{"formula": "LaRhGe3", "sg": "No. 107", "case": "r2SCAN-relaxed structure", "xc": "LAK + Boltzmann transport with a constant relaxation time", "remark": "the same calculation in r2SCAN missed its lab check on Hall coefficients for a constant mean free path", "ordinary weak-field Hall coefficient at 295 K (negative if electron-like) (field along a) [×10⁻¹⁰ m³/C]": 2.26, "ordinary weak-field Hall coefficient at 295 K (negative if electron-like) (field along c) [×10⁻¹⁰ m³/C]": 5.03, "ordinary weak-field Hall coefficient at 295 K (negative if electron-like) (averaged over directions) [×10⁻¹⁰ m³/C]": 3.18}
{"formula": "the gas-phase reaction ZnCp2 → ZnCp + Cp", "xc": "a collision-limit estimate on CCSD(T)//PBE0-D3(BJ)", "remark": "not checked against measurements", "log10 of an upper bound on the high-pressure rate constant in s⁻¹ (200 °C)": -10.5, "log10 of an upper bound on the high-pressure rate constant in s⁻¹ (300 °C)": -5.4, "log10 of an upper bound on the high-pressure rate constant in s⁻¹ (400 °C)": -1.8}
{"formula": "an extra Zn atom in amorphous Ti37Al27C36", "case": "relaxed from the largest voids, mean over sites", "xc": "DFT (r2SCAN)", "remark": "a learned potential made the glass", "magnetic moment of Zn (at the easiest hop's saddle) [μB]": 0.0, "distance from Zn to its nearest atom (at the easiest hop's saddle) [Å]": 2.28}
{"formula": "Ge-Ge bond oxidation by aqueous peracetic acid (Ge cluster model GeHF2-GeH3)", "case": "reactants plus 3 explicit H2O, etchant conc. 1 M, multistep oxidative route", "xc": "LC-ωPBE-D3(BJ)/SMD//B3LYP-D4", "remark": "this method missed its lab check; in ωB97M-V/SMD it lies below a neighboring minimum, so is no barrier from that side", "Gibbs energy of the first transition state relative to the separated reactants (Ge-O forms and H transfer, 25 °C) [kJ/mol]": 31.1}
{"formula": "Pca2₁ HfO2 with 3.12% Ca on cation sites, compensated by vacancies on 1.56% of O sites", "case": "(111)-oriented film at +1% biaxial strain, single Hf31CaO63 special quasirandom structure", "xc": "r2SCAN+rVV10", "remark": "not checked against measurements", "mean static permittivity (at fixed strain)": 21.8, "static permittivity normal to the film (at fixed strain)": 21.3, "mean optical permittivity": 4.67, "static permittivity along the long axis a (at fixed strain)": 19.3, "static permittivity along b (at fixed strain)": 23.2, "static permittivity along the polar axis c (at fixed strain)": 22.8}
{"formula": "amorphous gallium zinc oxide with an atomic Ga:Zn ratio of 2:1", "case": "Ga atom (neighbours O at 1.86, 1.87, 1.87 and 1.89 Å; H at 1.95 Å; nearest metal Ga at 2.72 Å; 1.95 Å from the defect) at an O vacancy holding two H (charge +1; as two H on metals; the missing O was bonded to 2 Ga and 2 Zn; nearest metals Ga at 2.2 Å, Zn at 2.4 Å, Ga at 2.4 Å, Zn at 2.6 Å and Ga at 3.6 Å)", "xc": "LAK on r2SCAN geometries", "remark": "a learned potential made the glass; the isotropic part lacks core polarization; this form is never the stable one in HSE06", "isotropic ⁶⁹Ga hyperfine coupling [MHz]": -162, "principal ⁶⁹Ga hyperfine value (smallest in size) [MHz]": -149, "principal ⁶⁹Ga hyperfine value (middle in size) [MHz]": -165, "principal ⁶⁹Ga hyperfine value (largest in size) [MHz]": -171}
{"formula": "WSi2", "sg": "No. 139", "case": "C11b structure, under hydrostatic tensile stress", "xc": "DFT (r2SCAN)", "remark": "past the first instability in r2SCAN", "strain energy (at 10% mean linear strain) [meV/atom]": 627.7, "strain energy (at 12% mean linear strain) [meV/atom]": 844.9, "strain energy (at 14% mean linear strain) [meV/atom]": 1068.1}
{"formula": "non-crystalline InGaZnO4 formed by cooling at 270 kelvin per picosecond", "case": "In atom (neighbours O at 2.10, 2.16, 2.22, 2.23, 2.24 and 2.27 Å; nearest metal Zn at 3.09 Å; 5.0 Å from the defect) at an O vacancy (charge +1; the missing O was bonded to 2 In, 1 Ga and 1 Zn; nearest metals Ga at 1.9 Å, Zn at 2.0 Å, In at 2.2 Å, In at 2.3 Å and In at 3.7 Å)", "xc": "HSE06 on r2SCAN geometries", "remark": "a learned potential made the glass; it may ionize in a larger cell; this form is never the stable one in HSE06", "net s spin on the atom (in its PAW sphere) [electrons]": 0.009, "net p spin on the atom (in its PAW sphere) [electrons]": 0.003, "net d spin on the atom (in its PAW sphere) [electrons]": 0.001}